DFT results

Ta3Cr5 in Cmmm, +3% uniaxial strain along [010]
functional: revTPSS
computed electronic band gap: 0.00 eV

tetragonal CrSn2O6 in P42/mnm, -0.8% uniaxial strain along [110]
functional: HSE06
computed electronic band gap: 2.16 eV

tetragonal Ca2Ni2O5 in P4/mmm
functional: HSE06
volume: 10.9 Å^3/atom

tetragonal UNiP2 in P4/nmm
functional: PBEsol+SOC
magnetization M: 0.22 μ_B/atom

trigonal Co2Pt7 in P-31m
functional: MACE-MPA-0 (machine-learned potential)
volume: 14.9 Å^3/atom

monoclinic HgSb2SeSCl2 in Cm, -2% biaxial strain in the (100) plane
functional: PBEsol+D3
computed electronic band gap: 0.90 eV

rhombohedral ZrSi4C5 in R3m
functional: LAK
average electron effective mass: 0.35 m0

triclinic C3H6Cl6Si3 in P-1, at 2 GPa
functional: HSE06+D3(BJ)
computed electronic band gap: 6.46 eV

monoclinic TaPtS4 in P2/m, at 1 GPa
functional: HSE06+D3(BJ)
density of states N(E) averaged over approximately E_F ± 0.2 eV: 0.431 states/eV per atom

hexagonal FePb in P6/mmm, spins parallel
functional: WC
volume: 19.6 Å^3/atom

trigonal Ca3Cu2Cd2P4 in P-3m1, on the lattice of Ca3Cu2Zn2P4
functional: r²SCAN
G_H: 56.22 GPa
Hill Young's modulus E_H: 141.4 GPa
c11: 200.7 GPa
c12: 72.79 GPa
c13: 56.78 GPa

triclinic Co4Pd5PtNi2 in P1, P1 order with 25% unlike pairs
functional: r²SCAN
volume: 13.2 Å^3/atom

triclinic HfZr2CrC4 in P-1, P-1 order
functional: MACE-MPA-0 (machine-learned potential)
volume: 11.9 Å^3/atom

triclinic ordered NiBr0.5Cl1.5 in P1, P1 order with 36% unlike pairs
functional: r²SCAN
remark: doubtful: the gap is so narrow that the bands may be inverted
directional harmonic mean hole mass ⟨1/m_h*⟩⁻¹: 3.300 m0

hexagonal Zr3Co2In3 in P-62m
functional: r²SCAN
density of states N(E) averaged over approximately E_F ± 0.2 eV: 0.506 states/eV per atom

monoclinic ordered K2Cd0.5Zn0.5Sn in Cm
functional: PET-OMAD-S (machine-learned potential)
G_H: 7.33 GPa
Hill Young's modulus E_H: 18.67 GPa
highest Gamma-point phonon wavenumber of the calculated cell: 224.2 cm-1
energy difference ΔE with respect to the C2/m arrangement having 100% dissimilar-atom pairs: 0.582 meV atom⁻¹
ν (Hill average): 0.273
longitudinal acoustic velocity (polycrystalline average): 2.645 km s⁻¹